Calculated properties

| compound | space group | case | functional | remark | top zone-centre optical mode [cm⁻¹] |
|---|---|---|---|---|---|
| orthorhombic As₂BaCaSr | Cmc2₁ | - | PBEsol | without LO-TO splitting | 241 |
| tetragonal In₆Pt | P4/mmm | - | SevenNet-0 (machine-learned potential) | without LO-TO splitting | 126 |
| rhombohedral As₆In₇P | R3m | - | SevenNet-0+D3(BJ) (machine-learned potential) | without LO-TO splitting | 314 |
| tetragonal Ge₂LaNbO₈ | I4̄ | - | CAM-B3LYP | without LO-TO splitting | 812 |
| tetragonal PtRh₂Ru | I4̄m2 | uniaxial [001] strain of +1.5%, laterally clamped | r2SCAN | without LO-TO splitting | 203 |
| tetragonal BrCs₂I₄OTa | I4mm | - | SevenNet-l3i5 (machine-learned potential) | without LO-TO splitting | 965 |
| AgTl3P2Se2 | P-4m2 | - | r2SCAN | without LO-TO splitting | 282 |
| chalcopyrite BCuSe₂ | - | - | PET-OMat-S (machine-learned potential) | without LO-TO splitting | 566 |